DFT results

| crystal | space group | case | functional | remark | result |
|---|---|---|---|---|---|
| rhombohedral HfWC2 | R-3m, #166 | - | DFT-LDA | - | N(E) within ~0.2 eV of E_F 0.284 states/eV per atom; avg. Fermi velocity v_F 5.985 10⁵ m/s |
| orthorhombic ordered Sr0.5Ca0.5CO3 | Pmc21, #26 | +0.75% (001) biaxial strain | r²SCAN | - | longest Sr–X distance (X = first-shell neighbor) 2.809 Å; perpendicular strain ε_⊥ along the (001) normal -0.854 % |
| TiNbCo4 | F-43m | - | GGA-PBEsol | - | crystallographic density D_x 8.738 g/cc; mean nearest-neighbour (NN) spacing 2.456 Å; lattice constant a 6.590 Å; mean distance between the niobium site and the 16 closest atoms 2.763 Å |
| P2Se5 | Fdd2 | +2.4% biaxial strain in the (100) plane, other dimensions held | GGA-PBEsol | - | calculated minimum direct energy gap 0.572 eV |
| InAlN2 | P3m1 | -3% uniaxial strain along [0001] | DFT-LDA | - | CBM effective mass 0.16 m_0 |
| α-gallium orthophosphate | - | under +3% shear between [1-100] and [0001] | r²SCANh | doubtful: it includes the strain energy of another functional's geometry | strain energy 1.538 meV/atom |
| CdGeI6 | - | sheet, -0.8% biaxial strain in its plane | GGA-PBE | - | EA 5.67 eV |
| tetragonal ordered AlP0.5Sb0.5 | P-4m2, #115 | -1.2% uniaxial strain parallel to [100] | rev-vdW-DF2 | - | calculated band gap 0.58 eV |
| orthorhombic Pd2InAs | Pmn21, #31 | - | DFT-LDA | - | crystallographic density D_x 9.817 g/cc; mean nearest-neighbour (NN) spacing 2.557 Å; lattice constant a 3.544 Å; length of lattice vector b 6.184 Å; lattice parameter c 6.215 Å; mean distance between the palladium site and the 9 closest atoms 2.724 Å |
| B2 RhIn | - | - | PBEsol+SOC | - | N(E) within ~0.2 eV of E_F 0.583 states/eV per atom |
| tetragonal ordered Ba0.5Sr0.5TiO3 | P4/mmm, #123 | - | r²SCAN | - | crystallographic density D_x 5.588 g/cc; mean nearest-neighbour (NN) spacing 2.130 Å; lattice constant a 3.956 Å; lattice parameter c 7.909 Å; mean distance between the titanium site and the 6 closest atoms 1.978 Å |
| trigonal Sn7Si5 | P3m1, #156 | +2.4% uniaxial strain parallel to [11-20] | GGA-PBEsol | - | average transverse strain -0.739 % |